Calculated properties

| Compound | Symmetry | System | Method | Remark | Result |
|---|---|---|---|---|---|
| hydrogen-covered InN(0001) | - | reaction GaCl(g) + H* → GaHCl* (insertion in a surface bond) at a surface In atom, fractional H surface coverage 0.75, slab supercell with 1.30 nm² surface area per side | r²SCAN+rVV10 | - | zero-point vibrational energy (ZPVE) correction to the barrier height, measured from the adsorbed state 0.01 eV; ZPE contribution to the saddle-point energy relative to the separated reactants 0.04 eV; ZPE(adsorbed state before reaction) − ZPE(separated reactants) 0.03 eV; ΔZPE of reaction (separated reactants → product) 0.06 eV |
| a-InZnO (In:Zn = 1:2) | - | O atom (neighbours Zn at 1.98 Å (which has 4 O), Zn at 2.03 Å (4 O), In at 2.20 Å (5 O), In at 2.24 Å (6 O)), quenched structure 6, no defects, broadening of 1 eV, energy axis shifted so the ZnO peak matches experiment | r²SCAN with a full core hole | not checked against measurements; a learned potential made the glass | O K-edge XAS peak cross-section (1st of 2 peaks) 1.17 Mb; O K-edge XAS peak cross-section (peak 2 of 2) 0.39 Mb |
| Si4O5N2/Si(001) | - | Si atom (bonded to 1 H at 1.51 Å, 1 O at 1.66 Å and 2 Si at 2.32 to 2.35 Å; bonded to the added H; 1.1 Å into the Si from the interface) at a regular Si-Si bond with added 2 H (charge +2; 0.6 Å into the Si from the interface) in a stack | PBEsol ΔSCF on HSE06 geometries | atoms' shifts narrowly missed their lab check; one small model of the interface; the frozen core made Si's shifts 12% too large in test molecules | Si 2p binding energy shift with respect to the average in the interior of defect-free silicon 1.71 eV; initial-state contribution to the Si 2p core-level shift relative to the mean line position inside the defect-free Si 1.34 eV; final-state contribution to the Si 2p core-level shift relative to the mean line inside defect-free Si 0.37 eV |
| wurtzite GaN | P63mc | Na on Ga's site, charge -2, C3v symmetry, local vibrational mode: the 2nd highest of 7, mostly of atoms other than the defect's Na | r²SCAN | may lie within the host's longitudinal optical band | harm. freq. 771 1/cm |